Simulation summary

monoclinic PtVS4 (space group P2/m, No. 10), at 0.5 GPa by PBE => magnetization M 0.18 μB per atom
tetragonal Ga2Ni2Ce (space group I4/mmm, No. 139) by WC (remark: doubtful) => largest single-site spin moment (m_max) 0.427 μ_B
trigonal GaB5N5P (space group P3m1, No. 156), +2.4% biaxial strain in the (0001) plane by GFN1-xTB (tight binding) (remark: doubtful: it relaxed to a cell whose proportions differ from the given one's by over 8%) => near-Fermi-level density of states (DOS, window half-width ≈ 0.4 eV) 0.100 states/eV per atom, elastic strain energy 1.439 meV atom⁻¹, mean in-plane stress σ∥ (positive = tensile) 4.095 GPa
tetragonal Ti2BaSb2S (space group P4/mmm, No. 123), +0.8% uniaxial strain along [001] by PBEsol => magnetization M 0.27 μB per atom